Computed values

[DFT (r2SCAN)] Ru2PtCuAl2 (P4/mmm), (110) surface, 4.3 Å film: mean NN distance = 2.525 Å, slab thickness between the outermost nuclei = 3.207 Å, shortest nearest-neighbor distance = 2.486 Å
[rVV10] TaWSe3Te (Imm2, orthorhombic), Se_Te^{×} center, 24-atom cell: DOS within ~0.4 eV of EF = 0.475 states/eV per atom